Computed values

According to PET-OMAD-S+D3(BJ) (machine-learned potential), a (010) slab of AlIn₂ScN₄ in Cm, monoclinic (film thickness 8.5 Å) has a surface energy of 1.93 J m-2.
According to LDA, Zn₂SrBaO₂S₂ in Amm2, orthorhombic has an energy of mixing ΔE_mix (reference states: SrZnOS and BaZnOS, both in space group Cmcm) of 6.619 meV per atom.
At the PBE level, Sn substituting for Ga in Ru3Ga in P63/mmc (1 in 6) shows a substitution energy E_sub of 0.80 eV.
At the HSE06+D3(BJ)-ATM level, Nb₂Br₃Cl₅ in P1, triclinic shows a calculated band gap of 1.87 eV.
At the PET-MAD-S 1.6 (machine-learned potential) level, GaScN₂ in Cm, monoclinic shows a volume of 12.5 Å3/atom.
At the PBE level, a freestanding sheet of BN in P6̄m2, hexagonal (2 layers thick) (remark: doubtful) shows an electron effective mass m* of 0.86 m0.
At the LDA level, the (100) surface of TiNiSi in P4/nmm (7.2 Å film) shows a vacuum work function of 4.19 eV.
At the PET-OMat-S (machine-learned potential) level, Mg₃SSeTe in P3m1, trigonal shows a formation energy of -1.14 eV atom⁻¹.